a-InGaZnO4 (cooling rate 3 K/ps), H atom (of a hydroxyl; nearest O at 0.980 and 2.28 Å; its O has Zn at 2.13 Å (which has 4 O), In at 2.20 Å (6 O), In at 2.20 Å (5 O)) at an O vacancy holding two H (charge +2; as one H on metal and a hydroxyl; the missing O was bonded to 2 In and 1 Ga; nearest metals Ga at 1.9 Å, In at 2.0 Å, In at 2.3 Å, Ga at 3.3 Å and Zn at 3.6 Å) / r2SCAN (remark: such values missed their lab check, which had only other elements; a learned potential made the glass) / quadrupole coupling C_Q of ²H 0.258 MHz / field-gradient asymmetry η 0.04